1. reaction Hf(N(CH3)2)4* → Hf(CH3NCH2)(N(CH3)2)3* + H* on Si-terminated HfSi(210) (axes b < c < a): harmonic transition-state theory on RPBE//rev-vdW-DF2 (remark: the reactant is unbound in this method, so this means little) decadic logarithm of the forward rate coefficient in s⁻¹ at 200 °C 4.7, decadic logarithm of the forward rate coefficient in s⁻¹ at 300 °C 6.1, decadic logarithm of the forward rate coefficient in s⁻¹ at 400 °C 7.2
2. m-HfO₂, niobium–carbon complex (Nb_{Hf}–C_{O}), charge +2, spin 1/2, on the O site with 3 Hf at a mean 2.08 Å, about C1 symmetry, nucleus: O with 1 Nb at 1.99 Å and 2 Hf at 2.12 to 2.20 Å, 2.59 Å from the atom with the most spin: r2SCAN on HSE06 geometries oxygen-17 quadrupole coupling constant (QCC) -1.80 MHz, Voronoi spin population of the atom 0.067 electrons